optPBE-vdW gives ordered Ta0.5Nb0.5P [Pmm2, #25] (ε_biax = +1.5% in the (010) plane) a density of states within about 0.2 eV of the Fermi energy of 0.123 states/eV per atom, an elastic strain energy of 6.821 meV per atom and an average of the two in-plane principal stresses (tension taken as positive) of 4.554 GPa.